First-principles data

Pd segregated at the Σ7 (321)[-111] symmetric tilt grain boundary in fcc Cu (solute on the Cu site 1.8 Å away from the interface plane, boundary area of 0.96 nm² per solute atom) was studied in r²SCAN (remark: this method missed its lab check), where its segregation energy ΔE_seg from a bulk Cu substitutional site (negative if bound) equals -0.18 eV.